## tetragonal HfTiZnAl in #99
r²SCAN results
states at the Fermi level: 0.57 per eV per atom

## rhombohedral Sc<sub>8</sub>PTe<sub>3</sub>Se<sub>3</sub> in #166
r²SCAN results
states at the Fermi level: 0.43 per eV per atom

## Sr2PdZn2 in C2/m
r²SCAN results
states at the Fermi level: 0.59 per eV per atom

## rhombohedral Ta<sub>6</sub>Cr<sub>7</sub> in #166
r²SCAN results
states at the Fermi level: 0.79 per eV per atom

## tetragonal Hf<sub>4</sub>NbC<sub>4</sub> in #87
r²SCAN results
states at the Fermi level: 0.46 per eV per atom

## Ca4Zn2N in I41/amd
r²SCAN results
states at the Fermi level: 0.46 per eV per atom

## orthorhombic NaAuGe in #44
r²SCAN results
states at the Fermi level: 0.26 per eV per atom

## monoclinic Co<sub>5</sub>Ga in #12
r²SCAN results
states at the Fermi level: 0.74 per eV per atom

## Au2Bi in I4/mmm
r²SCAN results
states at the Fermi level: 0.34 per eV per atom

## orthorhombic Ca<sub>3</sub>Ga<sub>2</sub>Ge<sub>2</sub> in #71
r²SCAN results
states at the Fermi level: 0.24 per eV per atom

## monoclinic AuSbTe in #14
r2SCAN+rVV10 results
states at the Fermi level: 0.018 per eV per atom

## Ni6Ge2Si in P-62m
r²SCAN results
states at the Fermi level: 0.26 per eV per atom